First-principles data

[PBE+SOC] WSi2 in Immm, on the lattice of TiSi2: density of states within about 0.2 eV of the Fermi energy = 0.304 states/eV per atom, Fermi velocity averaged over the Fermi surface = 5.772 10⁵ m/s
[r2SCAN] HfWO4 in P4/mmm: density of states within about 0.2 eV of the Fermi energy = 0.634 states/eV per atom
[LDA] Li2PbPAs in P4mm: density of states within about 0.2 eV of the Fermi energy = 0.387 states/eV per atom
[r2SCAN] TiWSi4 in F222, +1.6% (001) biaxial strain: density of states within about 0.2 eV of the Fermi energy = 0.288 states/eV per atom
[PBE] NiZnInBi in P3m1, +1.5% biaxial strain in the (0001) plane: density of states within about 0.2 eV of the Fermi energy = 0.399 states/eV per atom, Fermi velocity averaged over the Fermi surface = 8.012 10⁵ m/s
[LDA] ZrVSiGe in Pmm2: density of states within about 0.2 eV of the Fermi energy = 0.556 states/eV per atom
[PBE] δ-tantalum nitride: density of states within about 0.2 eV of the Fermi energy = 0.404 states/eV per atom, Fermi velocity averaged over the Fermi surface = 9.911 10⁵ m/s
[r2SCAN] Zr2NTe in Pmm2, -1.5% (100) biaxial strain: density of states within about 0.2 eV of the Fermi energy = 0.528 states/eV per atom
[SCAN] Ca2TiNbO6 in P4/mmm (remark: doubtful: the k-mesh, or the interpolation on it, may be too coarse): density of states within about 0.2 eV of the Fermi energy = 0.190 states/eV per atom
[PW91] W3Ni2 in I4/mmm (remark: doubtful): density of states within about 0.2 eV of the Fermi energy = 0.371 states/eV per atom
[PBEsol] TiNbRh4Al2 in Pmm2: density of states within about 0.2 eV of the Fermi energy = 0.717 states/eV per atom
[PBEsol] Ti2CuZnSi4 in P-4m2: density of states within about 0.2 eV of the Fermi energy = 0.202 states/eV per atom
[PBE] Zr2Mo3C3Sn2 in P3m1, at 6 GPa: density of states within about 0.2 eV of the Fermi energy = 0.649 states/eV per atom
[PBE] TaZrN2 in P3m1, at p = 4.5 GPa: density of states within about 0.2 eV of the Fermi energy = 0.715 states/eV per atom, Fermi velocity averaged over the Fermi surface = 2.902 10⁵ m/s
[WC] SrPbRu2O6 in I-42m, +1% (110) biaxial strain: density of states within about 0.2 eV of the Fermi energy = 0.561 states/eV per atom, spin polarization near the Fermi level = -25.19 %, largest local spin magnetic moment μ_spin = 1.008 μB
[rSCAN] LaNiO3 in Pm-3m, at 3 GPa (remark: doubtful): density of states within about 0.2 eV of the Fermi energy = 0.220 states/eV per atom
[vdW-DF-C09] Pd2Au in Cmcm, at p = 8 GPa: density of states within about 0.2 eV of the Fermi energy = 1.191 states/eV per atom
[rev-vdW-DF2] nickel selenide in P4/nmm: density of states within about 0.2 eV of the Fermi energy = 1.155 states/eV per atom, Fermi velocity averaged over the Fermi surface = 2.953 10⁵ m/s
[PBE] titanium nitride: density of states within about 0.2 eV of the Fermi energy = 0.425 states/eV per atom, Fermi velocity averaged over the Fermi surface = 7.023 10⁵ m/s, shear modulus (VRH average) = 186.3 GPa, Young's modulus E in the Hill approximation = 457.5 GPa, C11 = 583.9 GPa, C12 = 128.2 GPa [experiment: shear modulus = 192 GPa (cubic), Young's modulus = 440 GPa, C11 = 625 GPa (cubic), C12 = 165 GPa (cubic)]
[PW91] In2HfTaSi2 in P-3m1, keeping the In2HfZrSi2 lattice: density of states within about 0.2 eV of the Fermi energy = 0.601 states/eV per atom
[PBEsol] Co3Pd3In2Bi2 in Pmm2, -1% (010) biaxial strain: density of states within about 0.2 eV of the Fermi energy = 0.754 states/eV per atom, spin polarization near the Fermi level = -27.48 %, largest local spin magnetic moment μ_spin = 1.308 μB, energy relative to the unstrained structure = 3.107 meV/atom, average in-plane stress (σxx + σyy)/2 (tensile > 0) = -2.842 GPa
[PBE+D3(BJ)] hafnium ditelluride in P-3m1, -2% (0001) biaxial strain: density of states within about 0.2 eV of the Fermi energy = 0.318 states/eV per atom, Fermi velocity averaged over the Fermi surface = 5.703 10⁵ m/s, energy relative to the unstrained structure = 6.377 meV/atom, average in-plane stress (σxx + σyy)/2 (tensile > 0) = -1.838 GPa
[PBE] Sr2PbNbO6 in I4/m: density of states within about 0.2 eV of the Fermi energy = 0.217 states/eV per atom, E − E(P4/mmm) = -112.0 meV/atom
[RPBE] SiGe in P6_3/mmc: density of states within about 0.2 eV of the Fermi energy = 0.376 states/eV per atom, Fermi velocity averaged over the Fermi surface = 11.44 10⁵ m/s, shear modulus (VRH average) = 22.18 GPa, Young's modulus E in the Hill approximation = 59.33 GPa, E − E(P3m1) = 348.4 meV/atom